Computed values

Calculations on monoclinic Au2 Ba2 In1 (C2/c, no. 15) with r2SCAN yield an ω_p of 2.72 eV, a Fermi velocity v_F (rms) of 3.76 ×10⁵ m/s, a product of electrical resistivity ρ and carrier mean free path λ of 26.8 ×10⁻¹⁶ Ω m², a lowest free-carrier plasma energy of 2.45 eV, a maximum Drude plasma frequency of 3.01 eV and a resistivity–mean free path product along the best axis of 22.6 ×10⁻¹⁶ Ω m².
With r2SCAN, we obtain for monoclinic Ge5 La5 Ni2 (C2/m, no. 12) an ω_p of 2.00 eV, a Fermi velocity v_F (rms) of 2.37 ×10⁵ m/s, a product of electrical resistivity ρ and carrier mean free path λ of 33.4 ×10⁻¹⁶ Ω m², a lowest free-carrier plasma energy of 1.48 eV, a maximum Drude plasma frequency of 2.62 eV and a resistivity–mean free path product along the best axis of 22.5 ×10⁻¹⁶ Ω m².
Calculations on tetragonal Mg1 Pt2 Ti2 (P4/mbm, no. 127) with r2SCAN yield an ω_p of 3.36 eV, a Fermi velocity v_F (rms) of 4.05 ×10⁵ m/s, a product of electrical resistivity ρ and carrier mean free path λ of 19.1 ×10⁻¹⁶ Ω m², a lowest free-carrier plasma energy of 2.27 eV, a maximum Drude plasma frequency of 4.84 eV and a resistivity–mean free path product along the best axis of 9.92 ×10⁻¹⁶ Ω m².
Calculations on orthorhombic Cu6 Ge1 Sn1 (Pmm2, no. 25) with r2SCAN yield an ω_p of 6.81 eV, a Fermi velocity v_F (rms) of 9.60 ×10⁵ m/s, a product of electrical resistivity ρ and carrier mean free path λ of 10.5 ×10⁻¹⁶ Ω m², a lowest free-carrier plasma energy of 6.38 eV, a maximum Drude plasma frequency of 7.56 eV and a resistivity–mean free path product along the best axis of 9.08 ×10⁻¹⁶ Ω m².
With r2SCAN, we obtain for monoclinic Ag2 Ba3 Si4 (C2/m, no. 12) an ω_p of 2.53 eV, a Fermi velocity v_F (rms) of 3.55 ×10⁵ m/s, a product of electrical resistivity ρ and carrier mean free path λ of 33.0 ×10⁻¹⁶ Ω m², a lowest free-carrier plasma energy of 1.15 eV, a maximum Drude plasma frequency of 3.74 eV and a resistivity–mean free path product along the best axis of 18.5 ×10⁻¹⁶ Ω m².
Calculations on monoclinic Ca2 La1 Pd2 (P2₁/m, no. 11) with r2SCAN yield an ω_p of 2.39 eV, a Fermi velocity v_F (rms) of 3.28 ×10⁵ m/s, a product of electrical resistivity ρ and carrier mean free path λ of 30.7 ×10⁻¹⁶ Ω m², a lowest free-carrier plasma energy of 1.99 eV, a maximum Drude plasma frequency of 2.60 eV and a resistivity–mean free path product along the best axis of 25.9 ×10⁻¹⁶ Ω m².
Calculations on NiCuSi (P21/m) with r2SCAN yield an ω_p of 5.93 eV, a Fermi velocity v_F (rms) of 6.53 ×10⁵ m/s, a product of electrical resistivity ρ and carrier mean free path λ of 9.80 ×10⁻¹⁶ Ω m², a lowest free-carrier plasma energy of 5.23 eV, a maximum Drude plasma frequency of 6.46 eV and a resistivity–mean free path product along the best axis of 8.83 ×10⁻¹⁶ Ω m².
Calculations on Zr4SnC3 (P63/mmc) with r2SCAN yield an ω_p of 3.94 eV, a Fermi velocity v_F (rms) of 5.80 ×10⁵ m/s, a product of electrical resistivity ρ and carrier mean free path λ of 20.1 ×10⁻¹⁶ Ω m², a lowest free-carrier plasma energy of 3.71 eV, a maximum Drude plasma frequency of 4.05 eV and a resistivity–mean free path product along the best axis of 19.3 ×10⁻¹⁶ Ω m².